DFT results

We ran PET-OMAD-S (machine-learned potential) on monoclinic Zr$_4$Ga$_2$BC (P2/m, No. 10) and found that its energy of mixing from Zr2GaC and Zr2GaB in the R-3m structure is 1.039 meV/atom.